First-principles data

We ran DD-r2SCAN on a ruthenium dopant on an aluminum site (Ru_Al) in wurtzite aluminum nitride [#186] (total magnetic moment 0 μB for q = +1 and 1 μB for q = 0) (remark: such barriers missed their lab check, and real ones can be far lower) and found that its activation barrier for capture of an electron at charge +1, Marcus model is 2.17 eV, its classical barrier for hole capture at charge state 0 (configuration-coordinate diagram) is 1.95 eV and its Marcus barrier for hole capture in charge state 0 is 1.63 eV.
When yttrium-doped AlN, hexagonal BN-like polymorph with planarity enforced, 4.17% cation-site doping (0 GPa, Al46Y2N48 quasirandom supercell, single configuration) is calculated with DFT-LDA (remark: not checked against measurements), the a-axis lattice constant is 3.306 Å and the cell length c is 4.151 Å.